Crystal & Space group & System & Functional & Remark & Result & measured \\
\hline
orthorhombic chromium(III) tantalate & Pmn21 & - & r2SCAN+rVV10 & - & maximum local spin moment 2.340 μB & - \\
orthorhombic Ga3InN4 & Pmc21 & - & DFT-PBE & - & theoretical density 6.191 g/cm³; average nearest-neighbor distance 1.991 Å; a-axis lattice constant 3.296 Å; lattice constant b 11.50 Å; lattice parameter c 5.381 Å; average bond length from In to its 4 closest atoms 2.158 Å & - \\
Heusler Co2MnSi(110) surface & - & 3.9 Å thick film & DFT (LDA) & - & theoretical VBM–CBM gap 0.00 eV & bulk Co2MnSi (full-Heusler, Fm-3m): band gap 0 eV (metallic, no gap) \\
orthorhombic Fe3CoNi2(110) surface & Pmmm & 8.2 Å thick film & MEAM (force field) & - & surface energy σ 2.01 J m⁻² & - \\
trigonal RhRu2 & P-3m1 & - & DFT-PBEsol & - & DOS within ~0.2 eV of EF 1.057 states/eV per atom; average Fermi velocity 5.189 10⁵ m/s & - \\
tetragonal SnCSi14 & P-42m & neutral missing silicon atom (site 5 of 5), relative to the pure elements, supercell of 32 atoms & DFT-r2SCAN & doubtful: it includes the strain energy of another functional's geometry & ΔEf 1.98 eV & - \\
In3Al2GaP2As4 & C2 & - & WC & - & CBM effective mass 0.04 m₀ & - \\
monoclinic HfZrSe2Te2 & C2/m & freestanding sheet, 1L & DFT-PBE & - & work function Φ 4.85 eV & - \\
Al6Ga2Te3Se5 & Pm & - & PBE+D3(BJ) & - & atomic volume 26.7 Å^3/atom & - \\
monoclinic InBiSc2Te6 & Pm & - & PBE+D3(BJ) & - & average bond length from Bi to its 6 closest atoms 3.125 Å; average bond length from In to its 6 closest atoms 3.053 Å & - \\
NaPF6 & Fm-3m & (001) surface, 7.8 Å film & PBE0@PBE & - & ionisation energy 11.82 eV & - \\
triclinic Ga7As3Sb4 & P1 & neutral missing gallium atom (site 4 of 7), 28-atom host supercell & DFT-r2SCAN & - & mean outward relaxation of the nearest neighbours around the defect -0.274 Å; largest host-atom relaxation distance 0.310 Å & - \\
rutile vanadium(IV) oxide(100) surface & P42/mnm & 11.3 Å thick film & DFT-PBE & - & DOS within ~0.2 eV of EF 0.453 states/eV per atom; degree of spin polarisation around EF 99.33 %; maximum local spin moment 1.289 μB & - \\
orthorhombic Fe2CoAu(110) surface & Pmmm & 4.3 Å thick film & DFT (LDA) & - & net magnetization 1.90 μB/atom & - \\
Ga6TeSe2S3 & - & freestanding sheet & DFT-HSE06 & doubtful: it includes the strain energy of another functional's geometry & E_mix (reference: Ga2SeS and Ga2TeS sheets of the same type) -3.454 meV per atom & - \\
MgMnO3 ilmenite & - & neutral interstitial lithium, relative to the pure elements, supercell of 40 atoms & DFT-PBEsol & - & ΔEf -1.35 eV & - \\